DFT results

Q: What does r2SCAN+U give for brunogeierite (iron(II) orthogermanate)?
A: The E(trial's own order) − E(lowest order found, collinear or not) is 0.0 meV per magnetic atom, the energy lowering due to spin noncollinearity with the structure frozen is 0.0 meV per magnetic atom, the noncollinear (NCL) energy gain ΔE vs. the lowest collinear (CL) state is 0.0 meV per magnetic atom, the stabilisation energy of non-coplanar magnetic order with respect to the lowest-energy planar or collinear order is 0.0 meV per magnetic atom, the stabilization energy of the lowest collinear or noncollinear state relative to the ferromagnet is 3 meV per magnetic atom and the μ₀M (noncollinearity allowed) is 0.00 T.

Task: estimate the r2SCAN+U result for monoclinic Bi$_5$Fe$_2$O$_{12}$ (No. 12).
Answer: E(trial's own order) − E(lowest order found, collinear or not) 0.0 meV per magnetic atom, energy lowering due to spin noncollinearity with the structure frozen 0.0 meV per magnetic atom, noncollinear (NCL) energy gain ΔE vs. the lowest collinear (CL) state 0.0 meV per magnetic atom, stabilisation energy of non-coplanar magnetic order with respect to the lowest-energy planar or collinear order 0.0 meV per magnetic atom, stabilization energy of the lowest collinear or noncollinear state relative to the ferromagnet 0.0 meV per magnetic atom and μ₀M (noncollinearity allowed) 0.41 T

Q: What does r2SCAN+U give for triclinic Fe$_9$O$_{10}$ (No. 2)?
A: The E(trial's own order) − E(lowest order found, collinear or not) is 5.1 meV per magnetic atom, the energy lowering due to spin noncollinearity with the structure frozen is 1.4 meV per magnetic atom, the noncollinear (NCL) energy gain ΔE vs. the lowest collinear (CL) state is 0.0 meV per magnetic atom, the stabilisation energy of non-coplanar magnetic order with respect to the lowest-energy planar or collinear order is 0.0 meV per magnetic atom, the stabilization energy of the lowest collinear or noncollinear state relative to the ferromagnet is 50 meV per magnetic atom and the μ₀M (noncollinearity allowed) is 0.00 T.

Task: estimate the r2SCAN result for orthorhombic ErMnO$_3$ (erbium manganite) (No. 62).
Answer: E(trial's own order) − E(lowest order found, collinear or not) 0.0 meV per magnetic atom, energy lowering due to spin noncollinearity with the structure frozen 0.0 meV per magnetic atom, noncollinear (NCL) energy gain ΔE vs. the lowest collinear (CL) state 0.0 meV per magnetic atom, stabilisation energy of non-coplanar magnetic order with respect to the lowest-energy planar or collinear order 0.0 meV per magnetic atom and stabilization energy of the lowest collinear or noncollinear state relative to the ferromagnet 6 meV per magnetic atom